Simulation summary

We ran TASK on a Ga dangling bond (backed by three N) near the interface of Al2SiO5 on GaN(0001) (0.8 Å into the GaN from interface 1, the Ga face, (0001), of GaN against Al2SiO5) (remark: one site in one model; the same calculation in HSE06 failed its lab check on Si and SiC) and found that its effective correlation energy U_eff at charge state 0 is 0.87 eV.
When N on O's site in amorphous In-Ga-Zn oxide (In:Ga:Zn = 2:2:1) (at an O site originally bonded to Ga at 1.83 Å, Ga at 1.87 Å, In at 2.19 Å) is calculated with HSE06 (relaxed in HSE06) (remark: a learned potential made the glass; not checked against measurements, and a related check on crystals missed; one site in one model), the defect correlation energy U_eff is 0.13 eV.